Calculations on a metal with a share of the trapped electrons at interstitial H (charge -1; with two electrons trapped on metals) in amorphous indium gallium zinc oxide with an atomic ratio of In:Ga:Zn = 2:3:1 with r2SCAN (remark: such values missed their lab check, which had only other elements; a learned potential made the glass; some sites may ionize in a larger cell; some sites aren't minima in HSE06; some sites include a lasting rearrangement of the glass; most sites are probably less stable than at charge +1) yield an absolute value of C_Q(¹¹⁵In), averaged over 33 In-occupied sites of 274 MHz, a minimum magnitude of the ¹¹⁵In quadrupolar coupling constant C_Q over 33 In sites of 123 MHz, a maximum magnitude of the ¹¹⁵In quadrupolar coupling constant C_Q over 33 In sites of 503 MHz, a standard deviation (1σ) of the magnitude of the ¹¹⁵In quadrupolar coupling constant C_Q over 33 In sites of 85 MHz, a mean absolute ¹¹⁵In NQCC (C_Q) for the 7 sites with 3 O in the first coordination shell of 284 MHz and a mean absolute ¹¹⁵In NQCC (C_Q) for the 22 sites with 4 O in the first coordination shell of 276 MHz.
Calculations on the metal atom (of those within 4 Å) whose 1s level changes most at an O vacancy (charge +2) in amorphous InGaZnO4 with LAK on r2SCAN geometries (remark: such values missed their lab check, which had only other elements; a learned potential made the glass; some sites include a lasting rearrangement of the glass) yield an absolute value of C_Q(¹¹⁵In), averaged over 24 In-occupied sites of 250 MHz, a minimum magnitude of the ¹¹⁵In quadrupolar coupling constant C_Q over 24 In sites of 139 MHz, a maximum magnitude of the ¹¹⁵In quadrupolar coupling constant C_Q over 24 In sites of 389 MHz, a standard deviation (1σ) of the magnitude of the ¹¹⁵In quadrupolar coupling constant C_Q over 24 In sites of 81 MHz, a mean absolute ¹¹⁵In NQCC (C_Q) for the 9 sites with 4 O in the first coordination shell of 284 MHz and a mean absolute ¹¹⁵In NQCC (C_Q) for the 15 sites with 5 O in the first coordination shell of 230 MHz.
Calculations on the nearest metal to an H on metal at interstitial H (charge -1) in non-crystalline In-Zn oxide of metal composition In:Zn = 2:1 with LAK on r2SCAN geometries (remark: such values missed their lab check, which had only other elements; a learned potential made the glass; some sites aren't minima in HSE06; some sites include a lasting rearrangement of the glass; most sites probably have a lower form) yield an absolute value of C_Q(¹¹⁵In), averaged over 17 In-occupied sites of 248 MHz, a minimum magnitude of the ¹¹⁵In quadrupolar coupling constant C_Q over 17 In sites of 151 MHz, a maximum magnitude of the ¹¹⁵In quadrupolar coupling constant C_Q over 17 In sites of 398 MHz, a standard deviation (1σ) of the magnitude of the ¹¹⁵In quadrupolar coupling constant C_Q over 17 In sites of 75 MHz, a size of the quadrupole coupling C_Q of ¹¹⁵In, mean over the 3 sites where it's bonded to 4 O and 1 H of 271 MHz and a size of the quadrupole coupling C_Q of ¹¹⁵In, mean over the 14 sites where it's bonded to 5 O and 1 H of 243 MHz.
With r2SCAN, we obtain for a metal with a share of the trapped electrons at interstitial H (charge -1; with two electrons trapped on metals) in amorphous indium gallium zinc oxide with an atomic ratio of In:Ga:Zn = 2:1:2 (remark: such values missed their lab check, which had only other elements; a learned potential made the glass; most sites may ionize in a larger cell; some sites aren't minima in HSE06; most sites include a lasting rearrangement of the glass; most sites are probably less stable than at charge +1) an absolute value of C_Q(¹¹⁵In), averaged over 34 In-occupied sites of 269 MHz, a minimum magnitude of the ¹¹⁵In quadrupolar coupling constant C_Q over 34 In sites of 101 MHz, a maximum magnitude of the ¹¹⁵In quadrupolar coupling constant C_Q over 34 In sites of 425 MHz, a standard deviation (1σ) of the magnitude of the ¹¹⁵In quadrupolar coupling constant C_Q over 34 In sites of 80 MHz, a mean absolute ¹¹⁵In NQCC (C_Q) for the 8 sites with 3 O in the first coordination shell of 335 MHz and a mean absolute ¹¹⁵In NQCC (C_Q) for the 16 sites with 4 O in the first coordination shell of 245 MHz.
Calculations on a metal with a share of the trapped electrons at an O vacancy (charge 0) in amorphous indium gallium zinc oxide with an atomic ratio of In:Ga:Zn = 2:1:3 with LAK on r2SCAN geometries (remark: such values missed their lab check, which had only other elements; a learned potential made the glass; some sites may ionize in a larger cell; some sites include a lasting rearrangement of the glass) yield an absolute value of C_Q(¹¹⁵In), averaged over 24 In-occupied sites of 246 MHz, a minimum magnitude of the ¹¹⁵In quadrupolar coupling constant C_Q over 24 In sites of 83 MHz, a maximum magnitude of the ¹¹⁵In quadrupolar coupling constant C_Q over 24 In sites of 461 MHz, a standard deviation (1σ) of the magnitude of the ¹¹⁵In quadrupolar coupling constant C_Q over 24 In sites of 94 MHz, a mean absolute ¹¹⁵In NQCC (C_Q) for the 4 sites with 3 O in the first coordination shell of 327 MHz and a mean absolute ¹¹⁵In NQCC (C_Q) for the 15 sites with 4 O in the first coordination shell of 232 MHz.
Calculations on a metal with a share of the trapped electrons at an O vacancy (charge 0) in amorphous indium gallium zinc oxide with an atomic ratio of In:Ga:Zn = 3:1:1 with r2SCAN (remark: such values missed their lab check, which had only other elements; a learned potential made the glass; some sites may ionize in a larger cell; some sites aren't minima in HSE06; some sites include a lasting rearrangement of the glass) yield a mean absolute ¹¹⁵In NQCC (C_Q) for the 8 sites with 5 O in the first coordination shell of 153 MHz.
Calculations on a metal with a share of the trapped electrons at an O vacancy (charge 0) in non-crystalline In-Zn oxide of metal composition In:Zn = 1:2 with r2SCAN (remark: such values missed their lab check, which had only other elements; a learned potential made the glass; some sites may ionize in a larger cell; some sites aren't minima in HSE06; some sites include a lasting rearrangement of the glass) yield a mean absolute ¹¹⁵In NQCC (C_Q) for the 5 sites with 5 O in the first coordination shell of 144 MHz.
With r2SCAN, we obtain for a metal with a share of the trapped electrons at an O vacancy holding one H (charge -1; with two electrons trapped on metals) in non-crystalline In-Zn oxide of metal composition In:Zn = 1:3 (remark: such values missed their lab check, which had only other elements; a learned potential made the glass; most sites may ionize in a larger cell; some sites aren't minima in HSE06; some sites include a lasting rearrangement of the glass; most sites are probably less stable than at charge +1) a mean absolute ¹¹⁵In NQCC (C_Q) for the 3 sites with 5 O in the first coordination shell of 225 MHz.
With HSE06 on r2SCAN geometries, we obtain for the nearest metal to an H on metal at an O vacancy holding one H (charge -1; with two electrons trapped on metals) in non-crystalline In-Ga oxide of metal composition In:Ga = 1:1 (remark: such values missed their lab check, which had only other elements; a learned potential made the glass; most sites may ionize in a larger cell; some sites aren't minima in HSE06; most sites are probably less stable than at charge +1) an absolute value of C_Q(¹¹⁵In), averaged over 12 In-occupied sites of 286 MHz, a minimum magnitude of the ¹¹⁵In quadrupolar coupling constant C_Q over 12 In sites of 114 MHz, a maximum magnitude of the ¹¹⁵In quadrupolar coupling constant C_Q over 12 In sites of 463 MHz, a standard deviation (1σ) of the magnitude of the ¹¹⁵In quadrupolar coupling constant C_Q over 12 In sites of 107 MHz, a size of the quadrupole coupling C_Q of ¹¹⁵In, mean over the 9 sites where it's bonded to 4 O and 1 H of 312 MHz and a size of the quadrupole coupling C_Q of ¹¹⁵In, mean over the 3 sites where it's bonded to 5 O and 1 H of 208 MHz.
With HSE06 on r2SCAN geometries, we obtain for the nearest metal to an H on metal at an O vacancy holding one H (charge -1; with two electrons trapped on metals) in amorphous indium gallium zinc oxide with an atomic ratio of In:Ga:Zn = 5:1:3 (remark: such values missed their lab check, which had only other elements; a learned potential made the glass; most sites may ionize in a larger cell; most sites are probably less stable than at charge +1) an absolute value of C_Q(¹¹⁵In), averaged over 5 In-occupied sites of 271 MHz, a minimum magnitude of the ¹¹⁵In quadrupolar coupling constant C_Q over 5 In sites of 150 MHz, a maximum magnitude of the ¹¹⁵In quadrupolar coupling constant C_Q over 5 In sites of 354 MHz and a standard deviation (1σ) of the magnitude of the ¹¹⁵In quadrupolar coupling constant C_Q over 5 In sites of 74 MHz.